DFT results

We ran DFT (LDA) on AlB10N12Sc [Imm2] (remark: doubtful: it includes the strain energy of another functional's geometry) and found that its mixing energy relative to AlB5N6 and ScB5N6 in the P-62m structure is 16.39 meV per atom.